Computed values

PBE+U gives AgCuCoF6 in P42nm a formation enthalpy of -1.9 eV/atom. PBE predicts that ordered Ge₁.₅Si₁.₅N₄ in R-3m, #166 (+1% (0001) biaxial strain) has a theoretical lowest direct band-gap energy E_dir of 2.645 eV.